PBE+D3(BJ) run on RbIF2 (space group R-3m) finished: ΔH_f = -1.9 eV atom⁻¹